DFT (r2SCAN) run on HfTiGe (space group P4/nmm) finished: enthalpy of formation = -0.44 eV/atom
MS-PBEl run on CsKBiF6 (space group P3m1) finished: mean atomic volume = 20.8 Å³/atom
DFT (PBEsol) run on ZnScMg2 (space group F-43m) finished: density of electronic states g(E) within roughly 0.2 eV on either side of the Fermi level = 0.452 states/eV per atom, average Fermi velocity = 5.766 10⁵ m/s, G_VRH = 35.32 GPa, Young's modulus (Voigt–Reuss–Hill average) = 87.61 GPa, elastic stiffness constant C11 = 80.08 GPa, elastic stiffness constant C12 = 44.28 GPa
DFT (PBEsol) run on VZr2N (space group Immm) finished: softest optical mode frequency at q = 0 (negative if unstable) = 169.0 cm^-1, e-ph coupling constant = 0.490, 300 K electron mean free path = 3.224 nm
GFN1-xTB (tight binding) run on ordered Si0.5Sn0.5 (space group P63mc) finished: softest optical mode frequency at q = 0 (negative if unstable) = 21.81 cm^-1
DFT (PBEsol) run on Sc2Si (space group P4/nmm) finished: mean atomic volume = 19.6 Å³/atom
DFT (LDA) run on TiGe (space group Pnma), with the lattice vectors of ZrGe finished: density of electronic states g(E) within roughly 0.2 eV on either side of the Fermi level = 0.488 states/eV per atom
PET-OMat-S (machine-learned potential) run on IrBa2O4 (space group I4/mmm) (remark: without LO-TO splitting) finished: top zone-centre optical mode = 528 cm^-1
DFT (LDA) run on Al4PAs2Sb (space group R3m) finished: directionally averaged hole effective mass (harmonic mean) = 0.265 mₑ
DFT (LDA) run on AuC4N3 (space group Ima2) (remark: doubtful) finished: average electron effective mass = 2.67 mₑ
DFT (r2SCAN) run on Ir5Mo (space group Cmmm) finished: softest optical mode frequency at q = 0 (negative if unstable) = 96.98 cm^-1
TM run on SiCO4 (space group C2221) finished: mean atomic volume = 9.8 Å³/atom
DFT (r2SCAN) run on Li4RbCsF6 (space group Cmmm) finished: average electron effective mass = 0.57 mₑ
Stillinger-Weber (force field) run on Zn4CdS4Te (space group R3m) finished: bulk modulus B = 97 GPa
HLE17 run on ZnHgBeS3 (space group P3m1) finished: calculated direct band gap = 1.681 eV
DFT (PBEsol) run on LaZnGa2 (space group R-3m), on the lattice of LaAuGa2 finished: electron-phonon resistivity at 300 K = 32.7 μΩ-cm